Calculations on tetragonal CaInMo2O8 [I-4, No. 82] with r²SCAN+U yield an average Bader charge of Ca of 1.64 e, an average Bader charge of In of 2.04 e, an average Bader charge of Mo of 2.69 e and an average Bader charge of O of -1.13 e.

Calculations on Cs2KNp3S8 [R3m] with r²SCAN+rVV10 yield a magnetization of 0.20 T.

Calculations on orthorhombic GaNi14Rh [Amm2, No. 38] with r2SCAN yield a Ga 4p PDOS per atom integrated over occupied states of 2.6 and a DOS-weighted average of E − EF over occupied Ga 4p states of -4.50 eV.

With r2SCAN, we obtain for orthorhombic In2Mg5 [Cmcm, No. 63] a N(EF) of 0.36 per eV per atom.

With r2SCAN, we obtain for orthorhombic BaMg5Pd2 [Immm, No. 71] a Ba 5p PDOS per atom integrated over occupied states of 6.0, a DOS-weighted average of E − EF over occupied Ba 5p states of -13.88 eV, a Pd 4d PDOS per atom integrated over occupied states of 9.7 and a DOS-weighted average of E − EF over occupied Pd 4d states of -3.22 eV.

Calculations on hexagonal NaC3O3N3H3Cl [P63/mmc, No. 194] with r2SCAN yield a H 1s PDOS per atom integrated over occupied states of 0.5, a hydrogen 1s band centre (filled states only, valence band top at zero) of -7.41 eV, a Cl 3p PDOS per atom integrated over occupied states of 5.7 and a chlorine 3p band centre (filled states only, valence band top at zero) of -0.40 eV.

With r²SCAN+rVV10, we obtain for monoclinic C12H12N6O2 [P21/c, No. 14] a mh* (10° from a*) of 5.2 m_0, a hole mass along the b-axis of 9.1 m_0 and a hole effective mass at 10° from the c axis of 19 m_0.

Calculations on SrCuMgF6 [P-31c] with r2SCAN yield a me* of 45.00 m_0.

With HSE06, we obtain for K3Cr2P3S12 [P21/c] a calculated smallest direct gap of 3.08 eV.

Calculations on tetragonal Ag5SnZn [P4/mmm, No. 123] with r2SCAN yield an ε1 at 633 nm of -16 and an optical dielectric constant (imaginary part, 633 nm) of 6.4.

With r2SCAN, we obtain for monoclinic CuLa2Sn [P21/m, No. 11] an electronic density of states N(EF) with SO coupling of 0.59 per eV per atom.

With r2SCAN, we obtain for monoclinic In5Ir2Ti4 [P2/m, No. 10] a Ti 3d partial density of states at the Fermi level per eV per Ti atom of 0.70, an Ir 5d partial density of states at the Fermi level per eV per Ir atom of 0.15, an In 5s partial density of states at the Fermi level per eV per In atom of 0.014 and an In 5p partial density of states at the Fermi level per eV per In atom of 0.11.

Calculations on monoclinic Ca3Ga2N4 [C2/c, No. 15] with GW (G0W0@r²SCAN) yield a calculated smallest direct gap of 3.42 eV, a Z_VBM of 0.77, a QP renormalization factor Z_CBM of 0.81, a calculated Eg (with SOC) of 3.42 eV and a calculated minimum direct band gap with spin-orbit coupling of 3.42 eV.

Calculations on orthorhombic CdF7HfRb [Cmcm, No. 63] with r²SCAN shifted to the HSE06 gap yield an index of refraction along a at a wavelength of 589 nm of 1.50, a nb(589 nm) of 1.49 and a refractive index n in the crystallographic c direction at λ = 589 nm of 1.49.

Calculations on rhombohedral Al3H12La [R-3m, No. 166] with r²SCAN shifted to the HSE06 gap yield a direct optical absorption onset E_onset at 1 μm⁻¹ of 5.20 eV, a calculated absorption onset relative to the band gap of 0.43 eV, a direct optical absorption onset E_onset at 10 μm⁻¹ of 5.66 eV, a coefficient of direct absorption for 589 nm light of 0.00 per μm and a photovoltaic efficiency limit of a 0.5 μm film from direct optical transitions of 0.0 %.

Calculations on Nd3TiSb5 [P63/mcm] with r²SCAN+rVV10 yield a Nd 5d PDOS per atom integrated over occupied states of 2.2, a Ti 3d PDOS per atom integrated over occupied states of 2.9, a DOS-weighted average of E − EF over occupied Ti 3d states of -1.94 eV, a Sb 5s PDOS per atom integrated over occupied states of 1.6, a DOS-weighted average of E − EF over occupied Sb 5s states of -9.42 eV and a Sb 5p PDOS per atom integrated over occupied states of 3.6.